DFT results

With r2SCAN, we obtain for Al3Pt2Sr in P6/mmm, #191 a heat of formation of -0.9 eV atom⁻¹.

Calculations on MoFeCa2O6 in P21/c, #14 with r2SCAN yield a ρ of 4.76 g/cm^3, a ΔE vs. competing phases of 11 meV per atom, a cohesive energy of 5.73 eV atom⁻¹ and a density of states at the Fermi level of 0.21 per eV per atom.

Calculations on BeSrS2 in I-42d, #122 with PBE yield a calculated minimum vertical gap between the valence and conduction bands of 2.69 eV.

Calculations on Sb2Te2Se in R-3m, #166 with r2SCAN+D4 yield a cell volume per atom of 31 Å^3/atom.

With r2SCAN+rVV10, we obtain for Cu2CsI3 in I-4, #82 a heat of formation of -0.7 eV atom⁻¹.

With r2SCAN, we obtain for dreyerite (bismuth vanadate) a ρ of 6.26 g/cm^3, a ΔE vs. competing phases of -61 meV per atom and a cohesive energy of 5.17 eV atom⁻¹. In the lab, it shows a density of 6.25 g/cm³ (dreyerite, X-ray).

Calculations on YRb3Br6 in R3, #146 with r2SCAN0 yield a calculated minimum vertical gap between the valence and conduction bands of 6.79 eV and a ρ of 3.31 g/cm^3.

With r2SCAN+rVV10, we obtain for GdSb2O4Cl in P4/mmm, #123 a ρ of 6.64 g/cm^3, a ΔE vs. competing phases of 32 meV per atom and a cohesive energy of 5.05 eV atom⁻¹.